[GGA-PBEsol] BaCaCdSb2 in Cmc21: Hill-averaged shear modulus GH = 23.87 GPa, isotropic Young's modulus in the Voigt–Reuss–Hill (VRH) scheme = 59.24 GPa, isotropic Poisson ratio (VRH) = 0.241, longitudinal wave velocity of the polycrystalline aggregate = 3.552 km s⁻¹, aggregate shear-wave velocity VS = 2.075 km s⁻¹